| Crystal | Method | Distance to the nearest Au atom (at its lowest site) [Å] | Height above the clean surface's outermost atom (at its lowest site) [Å] | Bader charge (at its lowest site) [e] | Magnitude of its Hirshfeld spin moment (at its lowest site) [μB] | Energy in the hcp hollow less that in the fcc hollow [eV] |
|---|---|---|---|---|---|---|
| Pb/Au(111) (single adatom) | r²SCAN+rVV10 | 2.79 | 2.19 | 0.67 | 0.00 | 0.079 |